| Crystal | Symmetry | Case | Method | Result |
|---|---|---|---|---|
| monoclinic SnGeS₂ | P2₁/m | - | AMSET without the carriers' screening of phonons (r²SCAN's bands fitted to HSE06's, with spin-orbit coupling) | mobility of electrons at 600 K by AMSET 54 cm²/(V s); peak power factor with electrons at 600 K by AMSET 22.5 μW/(cm K²); Seebeck coefficient with 10¹⁹ electrons per cm³ at 600 K by AMSET -322 μV/K; peak figure of merit with electrons at 600 K for an assumed lattice 0.61; mobility of electrons at 600 K by AMSET along the second-best axis 59 cm²/(V s); rate at which polar phonons scatter electrons in the pure crystal at 600 K 92.8 per ps |
| NaGaSb4 | Pnma | temperature: 600, bands: hse06, carriers: electrons, doping: 19 | AMSET without the carriers' screening of phonons (r²SCAN's bands fitted to HSE06's, with spin-orbit coupling) | mobility of electrons at 600 K by AMSET 71 cm²/(V s); mobility of electrons at 600 K by AMSET along the second-best axis 90 cm²/(V s); share of polar phonons in the pure crystal's scattering of electrons at 600 K 87 %; rate at which polar phonons scatter electrons in the pure crystal at 600 K 53.5 per ps; mobility with 10¹⁹ electrons per cm³ at 600 K by AMSET 59 cm²/(V s); conductivity with 10¹⁹ electrons per cm³ at 600 K by AMSET 94 S/cm |
| trigonal CaZn₂As₂ | P3̄m1 | temperature: 600, bands: hse06, carriers: electrons, doping: 19 | AMSET without the carriers' screening of phonons (r²SCAN's bands fitted to HSE06's, with spin-orbit coupling) | mobility of electrons at 600 K by AMSET 68 cm²/(V s); mobility of electrons at 600 K by AMSET along the second-best axis 96 cm²/(V s); share of polar phonons in the pure crystal's scattering of electrons at 600 K 87 %; rate at which polar phonons scatter electrons in the pure crystal at 600 K 84.3 per ps; mobility with 10¹⁹ electrons per cm³ at 600 K by AMSET 58 cm²/(V s); conductivity with 10¹⁹ electrons per cm³ at 600 K by AMSET 93 S/cm |
| orthorhombic Ge₂As₂Se | Cmc2₁ | temperature: 600, bands: hse06, carriers: electrons, doping: 19 | AMSET without the carriers' screening of phonons (r²SCAN's bands fitted to HSE06's, with spin-orbit coupling) | mobility of electrons at 600 K by AMSET 121 cm²/(V s); mobility of electrons at 600 K by AMSET along the second-best axis 78 cm²/(V s); share of polar phonons in the pure crystal's scattering of electrons at 600 K 90 %; rate at which polar phonons scatter electrons in the pure crystal at 600 K 35.5 per ps; mobility with 10¹⁹ electrons per cm³ at 600 K by AMSET 90 cm²/(V s); conductivity with 10¹⁹ electrons per cm³ at 600 K by AMSET 144 S/cm |
| cubic AcP | Fm3̄m | temperature: 600, bands: hse06, carriers: electrons, doping: 19 | AMSET without the carriers' screening of phonons (r²SCAN's bands fitted to HSE06's, with spin-orbit coupling) | mobility of electrons at 600 K by AMSET 75 cm²/(V s); mobility of electrons at 600 K by AMSET along the second-best axis 75 cm²/(V s); share of polar phonons in the pure crystal's scattering of electrons at 600 K 97 %; rate at which polar phonons scatter electrons in the pure crystal at 600 K 105.1 per ps; mobility with 10¹⁹ electrons per cm³ at 600 K by AMSET 70 cm²/(V s); conductivity with 10¹⁹ electrons per cm³ at 600 K by AMSET 113 S/cm |
| orthorhombic HgCd₂SeS₂ | Cmc2₁ | - | AMSET without the carriers' screening of phonons (r²SCAN's bands fitted to HSE06's, with spin-orbit coupling) | mobility of electrons at 600 K by AMSET 114 cm²/(V s); peak power factor with electrons at 600 K by AMSET 3.2 μW/(cm K²); Seebeck coefficient with 10¹⁹ electrons per cm³ at 600 K by AMSET -146 μV/K; peak figure of merit with electrons at 600 K for an assumed lattice 0.16; mobility of electrons at 600 K by AMSET along the second-best axis 112 cm²/(V s); rate at which polar phonons scatter electrons in the pure crystal at 600 K 106.2 per ps |
| PbSnS2 | P21/m | temperature: 600, bands: hse06, carriers: electrons, doping: 19 | AMSET without the carriers' screening of phonons (r²SCAN's bands fitted to HSE06's, without spin-orbit coupling) | mobility of electrons at 600 K by AMSET 49 cm²/(V s); mobility of electrons at 600 K by AMSET along the second-best axis 51 cm²/(V s); share of polar phonons in the pure crystal's scattering of electrons at 600 K 95 %; rate at which polar phonons scatter electrons in the pure crystal at 600 K 106.3 per ps; mobility with 10¹⁹ electrons per cm³ at 600 K by AMSET 44 cm²/(V s); conductivity with 10¹⁹ electrons per cm³ at 600 K by AMSET 71 S/cm |
| Ca2Pb | Pnma | temperature: 600, carriers: electrons, doping: 19 | AMSET, without screening, in r²SCAN with spin-orbit coupling | mobility of electrons at 600 K by AMSET 45 cm²/(V s); Seebeck coefficient with 10¹⁹ electrons per cm³ at 600 K by AMSET -262 μV/K |